formula; space group; system; theory; result
TiNbC2; R-3m; -; r²SCAN; "lattice constant a 3.119 Å; lattice constant c 15.25 Å; density 6.389 g/cm³; mean distance to the nearest neighbour 2.196 Å"
B2PAs; Pmc21; +1.2% (001) biaxial strain; rSCAN; calculated band gap 0.96 eV